First-principles data

When Ge7Si6C3 (No. 160) is calculated with OFR2 (remark: doubtful: it includes the strain energy of another functional's geometry), the enthalpy of formation is 0.38 eV atom⁻¹.
When Mg5CdHg2Se8 (Cm) is calculated with DFT-PBEsol, the enthalpy of formation is -0.87 eV atom⁻¹.